With PBEsol on HSE06 geometries, we obtain for the Zr-Nb pair (ZrHf–NbHf) in monoclinic HfO₂ (P2₁/c, #14) (charge 0, spin 1/2, about C1 symmetry, nucleus: Hf with 7 O at 2.05 to 2.24 Å, 3.39 Å from the atom with the most spin) (remark: hardly checked against measurements for such a metal; the isotropic part lacks core polarization) an isotropic ¹⁷⁷Hf hyperfine coupling a of 4.95 MHz and an axial ¹⁷⁷Hf hyperfine coupling b (A∥ = a + 2b) of 0.59 MHz.